Simulation summary

ωB97M-V/SMD//B3LYP-D4 run on second transition state in the aqueous cleavage of the Si-O bond of Si(CH3)(OCH3)(CH2OC(O)(C(CH3)(=CH2)))-OCH3 by OH⁻, 3 further explicit waters, etchant at 1 mol/L, associative path; at this point: Si-O breaks finished: Wiberg bond index (WBI) for the Si-O bond to the departing group = 0.16, charge of the central Si in Knizia's intrinsic atomic orbital scheme = 1.64 e, IAO charge on the leaving O = -0.71 e
ωB97M-V/SMD//B3LYP-D4 run on intermediate in the aqueous cleavage of the Si-O bond of Si(OSiH3)3-OH (a cluster model of SiO2) by acid hydrolysis with H3O⁺, 3 further explicit waters, etchant at 1 mol/L, associative path; at this point: adduct finished: Wiberg bond index (WBI) for the Si-O bond to the departing group = 0.46, charge of the central Si in Knizia's intrinsic atomic orbital scheme = 1.90 e, IAO charge on the leaving O = -0.71 e
ωB97M-V/SMD//B3LYP-D4 run on the first transition state in the aqueous cleavage of the Si-O bond of Si(OH)3-OB(OH)2 (a cluster model of borosilicate glass) by HF with H3O⁺, 3 further explicit waters, etchant at 1 mol/L, its parts already together, associative path; at this point: Si-F forms and 2 H transfers finished: Wiberg bond index (WBI) for the Si-O bond to the departing group = 0.70, charge of the central Si in Knizia's intrinsic atomic orbital scheme = 1.95 e, IAO charge on the leaving O = -0.86 e, Si-F Wiberg bond order (forming bond) = 0.20
ωB97M-V/SMD//B3LYP-D4 run on second transition state in the aqueous cleavage of the Si-O bond of Si(OH)3-OSn(OH)3 (a cluster model of a silicate of Sn) by HF, 3 further explicit waters, etchant at 1 mol/L, associative path; at this point: Si-O breaks finished: Wiberg bond index (WBI) for the Si-O bond to the departing group = 0.22, charge of the central Si in Knizia's intrinsic atomic orbital scheme = 1.95 e, IAO charge on the leaving O = -0.88 e
ωB97M-V/SMD//B3LYP-D4 run on the first intermediate in the aqueous cleavage of the Si-O bond of Si(NH2)2(OH)-OSiH3 (a cluster model of silicon oxynitride) by acid hydrolysis with H3O⁺, 3 further explicit waters, etchant at 1 mol/L, associative path; at this point: adduct finished: Wiberg bond index (WBI) for the Si-O bond to the departing group = 0.68, charge of the central Si in Knizia's intrinsic atomic orbital scheme = 1.82 e, IAO charge on the leaving O = -1.02 e
ωB97M-V/SMD//B3LYP-D4 run on first intermediate in the aqueous cleavage of the Si-O bond of Si(OH)3-OGe(OH)3 (a cluster model of SiGe's oxide) by water, 3 further explicit waters, in pure water, associative path; at this point: adduct finished: Wiberg bond index (WBI) for the Si-O bond to the departing group = 0.68, charge of the central Si in Knizia's intrinsic atomic orbital scheme = 1.88 e, IAO charge on the leaving O = -0.98 e
ωB97M-V/SMD//B3LYP-D4 run on intermediate in the aqueous cleavage of the Si-O bond of Si(SiH3)3-OH (a cluster model of silicon) by HF, 3 further explicit waters, etchant at 1 mol/L, associative path; at this point: adduct finished: Wiberg bond index (WBI) for the Si-O bond to the departing group = 0.46, charge of the central Si in Knizia's intrinsic atomic orbital scheme = 0.60 e, IAO charge on the leaving O = -0.85 e, Wiberg bond index of the newly formed Si–F bond = 0.36
ωB97M-V/SMD//B3LYP-D4 run on second transition state in the aqueous cleavage of the Si-O bond of SiF3-OSi(OH)3 (a cluster model of SiO2) by HO2⁻ (keeping its O-O bond), 3 further explicit waters, etchant at 1 mol/L, associative path; at this point: H transfer finished: Wiberg bond index (WBI) for the Si-O bond to the departing group = 0.74, charge of the central Si in Knizia's intrinsic atomic orbital scheme = 2.03 e, IAO charge on the leaving O = -1.03 e
ωB97M-V/SMD//B3LYP-D4 run on fourth transition state in the aqueous cleavage of the Si-O bond of SiF3-OSiF3 (a cluster model of SiO2) by HF2⁻, 3 further explicit waters, etchant at 1 mol/L, associative path; at this point: Si-F forms and H transfer finished: Wiberg bond index (WBI) for the Si-O bond to the departing group = 0.60, charge of the central Si in Knizia's intrinsic atomic orbital scheme = 2.05 e, IAO charge on the leaving O = -1.02 e, Si-F Wiberg bond order (forming bond) = 0.07
ωB97M-V/SMD//B3LYP-D4 run on the first transition state in the aqueous cleavage of the Si-O bond of Si(OH)3-OSiH3 (a cluster model of SiO2) by water, 4 further explicit waters, in pure water, associative path; at this point: Si-O forms and 2 H transfers finished: Wiberg bond index (WBI) for the Si-O bond to the departing group = 0.57, charge of the central Si in Knizia's intrinsic atomic orbital scheme = 1.86 e, IAO charge on the leaving O = -1.04 e, Si-O Wiberg bond order (forming bond) = 0.49
ωB97M-V/SMD//B3LYP-D4 run on intermediate in the aqueous cleavage of the Si-O bond of Si(OSiH3)2(CH3)-OSiH3 (a cluster model of a low-k organosilicate) by H2F3⁻, 3 further explicit waters, etchant at 1 mol/L, associative path; at this point: adduct finished: Wiberg bond index (WBI) for the Si-O bond to the departing group = 0.48, charge of the central Si in Knizia's intrinsic atomic orbital scheme = 1.79 e, IAO charge on the leaving O = -0.98 e, Wiberg bond index of the newly formed Si–F bond = 0.44
ωB97M-V/SMD//B3LYP-D4 run on second intermediate in the aqueous cleavage of the Si-O bond of Si(OH)F2-OSi(OH)3 (a cluster model of SiO2) by HF2⁻ with NH4⁺, 3 further explicit waters, etchant at 1 mol/L, its parts already together, associative path; at this point: adduct finished: Wiberg bond index (WBI) for the Si-O bond to the departing group = 0.55, charge of the central Si in Knizia's intrinsic atomic orbital scheme = 1.95 e, IAO charge on the leaving O = -1.03 e
ωB97M-V/SMD//B3LYP-D4 run on first saddle point on the reaction path for Si–O bond rupture by HCl in water-solvated Si(OH)₃-OSiH₃ (cluster model for SiO₂), 3 further explicit waters, etchant at 1 mol/L, its parts already together, associative path; at this point: Si-Cl forms and 2 H transfers finished: Wiberg bond index (WBI) for the Si-O bond to the departing group = 0.44, charge of the central Si in Knizia's intrinsic atomic orbital scheme = 1.77 e, IAO charge on the leaving O = -0.88 e, Si-Cl Wiberg bond order (forming bond) = 0.56
ωB97M-V/SMD//B3LYP-D4 run on first intermediate in the aqueous cleavage of the Si-O bond of Si(OH)3-OGa(OH)2(H2O) (a cluster model of a silicate of Ga) by HF, 3 further explicit waters, etchant at 1 mol/L, associative path; at this point: adduct finished: Wiberg bond index (WBI) for the Si-O bond to the departing group = 0.75, charge of the central Si in Knizia's intrinsic atomic orbital scheme = 1.89 e, IAO charge on the leaving O = -1.03 e, Wiberg bond index of the newly formed Si–F bond = 0.37
ωB97M-V/SMD//B3LYP-D4 run on first intermediate in the aqueous cleavage of the Si-O bond of SiF2-O in the ring SiF2O(SiH2O)2 (a cluster model of strained SiO2) by water, 3 further explicit waters, in pure water, associative path; at this point: adduct finished: Wiberg bond index (WBI) for the Si-O bond to the departing group = 0.68, charge of the central Si in Knizia's intrinsic atomic orbital scheme = 1.98 e, IAO charge on the leaving O = -1.03 e
ωB97M-V/SMD//B3LYP-D4 run on INT2 for Si–O bond cleavage in SiF₃-OSi(OSiH₃)₃ (SiO₂ cluster model) by aqueous OH⁻, 3 further explicit waters, etchant at 1 mol/L, associative path; at this point: adduct finished: Wiberg bond index (WBI) for the Si-O bond to the departing group = 0.56, charge of the central Si in Knizia's intrinsic atomic orbital scheme = 1.94 e, IAO charge on the leaving O = -1.03 e